{"compound": "Rh", "space_group": "No. 225", "system": "Mn_Rh–Mn_Rh defect pair, 108-site supercell, 2.71 Å apart, on lattice sites 2.69 Å apart, sharing 4 host neighbours, antiparallel moments", "method": "RPBE on rescaled r2SCAN geometries", "remark": "the same calculation in r2SCAN missed its lab check on indium's pairs in Cu and Ag", "binding energy Eb (positive values indicate an attractive interaction) [eV]": -0.015}
{"compound": "monoclinic HfO2", "space_group": "No. 14", "system": "(Si_Hf + W_Hf) complex, in its lowest form at each charge", "method": "r2SCAN meta-GGA", "remark": "not checked against measurements", "relaxation volume in charge state 0 [Å³]": -2.8}
{"compound": "thermal ALD of molybdenum films on Mo(111) from MoOCl4, with H2 as the second reactant", "system": "doses: 10 Pa for 2 s then 100 Pa for 10 s, with 5 s purges", "method": "a mean-field microkinetic model on rev-vdW-DF2 (worse than guessing on published processes)", "remark": "this model missed its lab check; a real surface may go on oxidising; rests on which adsorbates are assumed to crowd each other; the precursor may go on decomposing, so the real window may end far lower; the film may be impure; by-products leave only because the model's crowding weakens their binding", "lower limit of the ALD temperature window (scanned from 50 to 400 °C) [°C]": 150, "atomic layer deposition window, upper temperature (scanned 50–400 °C) [°C]": 150}
{"compound": "bare iridium (111) substrate", "system": "band of the antisymmetric Ru-C stretch of CH bonded to two C and Ru (mixed with the skeletal bend at CH bonded to two C and Ru; 2 modes per cell) at the reacting site after the step RuCp2 → Ru(C5H5)* + C5H5*, 1.0 nm² cell", "method": "DFT (PBEsol)", "remark": "such values missed their lab check in r2SCAN+rVV10; the product may have lower forms", "intensity-weighted band center in the harmonic approximation [1/cm]": 336}
{"compound": "CO adsorbed on unpassivated 4H-SiC(11-20)", "system": "coverage 0.93 per nm², intact", "method": "RPBE-D3//r2SCAN+rVV10", "remark": "the same calculation in r2SCAN+rVV10 missed its lab check", "adsorption energy E_ads (negative = exothermic) [eV]": -0.92}
{"compound": "entrance-channel complex of the gas-phase HfH2(CH3O)2 + AlH3 → HfH3(CH3O) + AlH2(CH3O) exchange reaction", "system": "singlet", "method": "ωB97X-D3(BJ)", "Al–O distance (bond formed in the reaction) [Å]": 4.06, "Mayer bond order (MBO) of the Al–O bond created during the reaction": 0.00}
{"compound": "nitrogen-doped 2H-WS2 (P63/mmc) at a doping level of 3.7×10²⁰ atoms/cm³ (1% S-site substitution)", "system": "bulk layered crystal, periodic array of neutral dopants, at the undoped r2SCAN+rVV10 lattice", "method": "r2SCAN+rVV10", "remark": "not checked against measurements", "mean linear eigenstrain of the cell [%]": -0.121, "Δc/c upon cell relaxation [%]": -0.283, "lattice strain perpendicular to the c axis upon cell relaxation [%]": -0.041, "Δa/a per unit doping concentration [Å³]": -3.30, "calculated energy gap change attributable purely to doping-induced lattice strain [eV]": -0.014}
{"compound": "otherwise H-terminated Si(110)", "system": "band of the antisymmetric Ge-H stretch of GeH3 bonded to Ge (2 modes per cell) at the reacting site after the step Ge2H6(g) → Ge2H5* + H* (at two bonded surface atoms (bare Si and bare Si)), 1.3 nm² cell", "method": "r2SCAN+rVV10", "remark": "the product may have lower forms", "harmonic wave number of the lowest-energy mode in the band [1/cm]": 2147, "harmonic wave number of the uppermost mode in the band [1/cm]": 2153}
{"compound": "gas-phase reaction TaCl4I + HI → TaCl3I2 + HCl", "method": "r2SCAN-D4//ωB97X-D3(BJ)", "remark": "the same calculation in ωB97M-V missed its lab check on activation energies", "enthalpic barrier at 298 K from infinitely separated reactants along the singlet reaction path [kJ/mol]": 16.0}
{"compound": "bare Ge(001)-2×1 surface", "system": "reaction Si2H6(g) → Si2H5* + H* (dissociative adsorption; Si2H5 goes to the Ge atom and H to the B atom) at the two atoms of one dimer (bare Ge and bare B), 2.56 nm² cell", "method": "HSE06-D3(BJ)//r2SCAN+rVV10", "remark": "r2SCAN+rVV10 missed its lab check on barriers; a barrierless path may exist; one fragment hasn't reached its own site; other bonds change too", "reverse barrier [eV]": 0.49}
{"compound": "elementary step Pt(CH2CHCH2)2* + O* → Pt(CH2CHCH2)(CH2CCH2)* + OH* on Pt(111)", "method": "rev-vdW-DF2", "C-H bond length in the transition state (breaking bond) [Å]": 1.31, "r(H···O) of the newly forming bond in the transition structure [Å]": 1.28, "magnitude of the imaginary frequency at the transition state in the rigid-slab approximation [1/cm]": 1199, "net charge on the adsorbate at the saddle point (Bader partitioning) [e]": -0.31, "ZPE correction to the forward barrier [eV]": -0.15}
{"compound": "AlMe2(OiPr) adsorbed on bare GaN(10-10)", "system": "coverage 1.01 per nm², intact", "method": "r2SCAN+rVV10", "remark": "at best metastable, as a reacted form is lower in r2SCAN+rVV10", "Q_Bader(adsorbate), net [e]": 0.07, "vacuum level shift upon adsorption [eV]": -0.08}